DFT results

Formula, Space group, Theory, Remark, Result
ScZrSnC (scandium zirconium tin carbide), "P-3m1, #164", PBEsol, doubtful, resistivity at 300 K 27.5 μΩ cm
WTaAl10 intermetallic, "P312, #149", r²SCAN+rVV10, -, density of states within about 0.4 eV of the Fermi level 0.349 states/eV per atom